compound & system & theory & remark & BE(O 1s) relative to E$_{vac}$ of the surface prior to adsorption (single-line experimental calibration) [eV] & O 1s core-level shift with respect to the substrate line [eV] \\
\hline
α-cristobalite SiO$_2$(101) surface with 4.9 single silanol groups per nm² & surface O atom (bonded to H and Si, and to Hf of the adsorbate; level with the adsorbate-free surface's top heavy atom) beside the adsorbed product of the step O-Hf(NEtMe)3* + H2S → O-Hf(NEtMe)2(SH)* + HNEtMe (earlier: Hf(NEtMe)4 binds at O-H and loses NEtMe as HNEtMe), at a coverage of 0.61/nm² & HSE06 ΔSCF on r2SCAN+rVV10 geometries & its lab check passed, but had no case like this; the product may have lower forms & 538.94 & 0.99 \\
α-Al$_2$O$_3$(0001) chlorinated to 5.1 terminal Cl and 5.1 bridging OH per nm² & surface O atom (bonded to 3 Al, and to Zr of the adsorbate; 2.4 Å below the adsorbate-free surface's top heavy atom) beside the adsorbed product of the step O-H* + Zr(NMe2)4 → O-Zr(NMe2)3* + HNMe2, at a coverage of 0.73/nm² & PBEsol ΔSCF on r2SCAN+rVV10 geometries & its lab check passed, but had no case like this; the product may have lower forms & 538.08 & 0.04 \\
hydroxylated monoclinic HfO$_2$(-111) surface (2.3 terminal OH/nm², 2.3 bridging OH/nm²) & surface O atom (bonded to H and Hf, and to Ge of the adsorbate; 0.2 Å above the adsorbate-free surface's top heavy atom) beside intact adsorbed GeCl4, at a coverage of 0.76/nm² & PBEsol ΔSCF on r2SCAN+rVV10 geometries & its lab check passed, but had no case like this; at best metastable, as a reacted form is lower & 537.27 & 1.92 \\